First-principles data

compound	symmetry	case	functional	remark	result
Sc4CN	C2/m	neutral Sc vacancy (next to 2 C and 1 N), 36-atom cell	HSE06	-	near-Fermi-level density of states (DOS, window half-width ≈ 0.4 eV) 0.384 states/eV per atom
MgAu5Cu4	P4/mmm	neutral antisite Cu on the Mg sublattice (Cu_Mg), 40 atoms/cell	r2SCAN+SOC	-	near-Fermi-level density of states (DOS, window half-width ≈ 0.4 eV) 0.285 states/eV per atom
GeSiC	P1	-	PBEsol	-	near-Fermi-level density of states (DOS, window half-width ≈ 0.4 eV) 0.152 states/eV per atom
SrY2Sn9	P4/mmm	neutral Sn vacancy (site 4 of 4), 24-atom cell	HISS	-	near-Fermi-level density of states (DOS, window half-width ≈ 0.4 eV) 0.392 states/eV per atom
Ba2LaO3	C2/m	-	HSE06	-	near-Fermi-level density of states (DOS, window half-width ≈ 0.4 eV) 0.221 states/eV per atom
Heusler MnFe2Si	-	Cu substituting for Fe (Cu_Fe), 1 out of 16	PBEsol	-	near-Fermi-level density of states (DOS, window half-width ≈ 0.4 eV) 0.824 states/eV per atom; spin polarisation in the vicinity of the Fermi level 71.70 %; total spin magnetic moment of the cell 23.08 μ_B; largest local spin magnetic moment μ_spin 2.469 μ_B
D022 TiAl3	-	As substituting for Al (As_Al) (site 1 of 2), 1 out of 27	r2SCAN	-	near-Fermi-level density of states (DOS, window half-width ≈ 0.4 eV) 0.355 states/eV per atom
NbZn2Ga	P4/mmm	-	BEEF-vdW	-	near-Fermi-level density of states (DOS, window half-width ≈ 0.4 eV) 0.235 states/eV per atom
Fe4Pt3Ni7	P4/mmm	Co substituting for Fe (Co_Fe) (site 2 of 2), 25% Co doping	MVS	-	near-Fermi-level density of states (DOS, window half-width ≈ 0.4 eV) 0.996 states/eV per atom; spin polarisation in the vicinity of the Fermi level -68.49 %; total spin magnetic moment of the cell 17.2 μ_B; largest local spin magnetic moment μ_spin 3.000 μ_B
Nb2CP MAX phase	-	As substituting for P (As_P), 25% As doping	PBEsol	-	near-Fermi-level density of states (DOS, window half-width ≈ 0.4 eV) 0.340 states/eV per atom
SrMo6Se8	R-3	Te substituting for Se (Te_Se) (3-fold site), 1 out of 16	r2SCAN+SOC	-	near-Fermi-level density of states (DOS, window half-width ≈ 0.4 eV) 0.362 states/eV per atom
Ca2Cu4ZnGe3	P-4m2	neutral C interstitial (C_i), 30 atoms/cell	r2SCAN	-	near-Fermi-level density of states (DOS, window half-width ≈ 0.4 eV) 0.349 states/eV per atom
Pt2Ge	I4/mmm	Bi substituting for Ge (Bi_Ge), 1 out of 8	PBEsol	-	near-Fermi-level density of states (DOS, window half-width ≈ 0.4 eV) 0.289 states/eV per atom
Ba2Sr2Cu	P4/mmm	Au substituting for Cu (Au_Cu), 25% Au doping	v2-sregTM	-	near-Fermi-level density of states (DOS, window half-width ≈ 0.4 eV) 1.148 states/eV per atom
Zr3B4	Immm	neutral C interstitial (C_i), 35 atoms/cell	HSE06	-	near-Fermi-level density of states (DOS, window half-width ≈ 0.4 eV) 0.248 states/eV per atom
MoRh7	Fm-3m	neutral C interstitial (C_i), 32 atoms/cell	HSE12	-	near-Fermi-level density of states (DOS, window half-width ≈ 0.4 eV) 0.672 states/eV per atom
VCuAl	I4mm	-	OFR2	-	near-Fermi-level density of states (DOS, window half-width ≈ 0.4 eV) 0.544 states/eV per atom
Ti7Cu3Al4	P4mm	Nb substituting for Ti (site 3 of 7), 7.14% Nb	MS1	-	near-Fermi-level density of states (DOS, window half-width ≈ 0.4 eV) 0.862 states/eV per atom
La2AgGa10	C2/m	neutral vacancy on the Ga sublattice (V_Ga) (site 3 of 4), 26 atoms/cell	TM	-	near-Fermi-level density of states (DOS, window half-width ≈ 0.4 eV) 0.338 states/eV per atom
La2Pd2In	P4/mbm	Pt substituting for Pd, 1 in 12	LDA	-	near-Fermi-level density of states (DOS, window half-width ≈ 0.4 eV) 0.672 states/eV per atom
Y3Zn4Ga4	C2/m	-	LDA	-	near-Fermi-level density of states (DOS, window half-width ≈ 0.4 eV) 0.280 states/eV per atom
Nb2Fe3Co	R-3m	-	HSE06	-	near-Fermi-level density of states (DOS, window half-width ≈ 0.4 eV) 0.640 states/eV per atom; spin polarisation in the vicinity of the Fermi level 55.00 %; largest local spin magnetic moment μ_spin 3.188 μ_B
Zr2Si	I4/mcm	Na substituting for Si (Na_Si), 1 out of 8	PBEsol	-	near-Fermi-level density of states (DOS, window half-width ≈ 0.4 eV) 0.678 states/eV per atom
NbPtS2TeSe	P1	-	rev-vdW-DF2	doubtful: it relaxed to a cell whose proportions differ from the given one's by over 8%	near-Fermi-level density of states (DOS, window half-width ≈ 0.4 eV) 0.509 states/eV per atom; ΔH_mix relative to NbPtS2Se2 (Cm) and NbPtS2Te2 (Cm) 3.808 meV/atom